Calculated properties

According to HSE06 at r2SCAN's lattice, C on O's site in wurtzite ZnO (P63mc) (charge -1, Cs symmetry) has a mean distance from C to 4 Zn neighbours (for the defect's C) of 1.958 Å.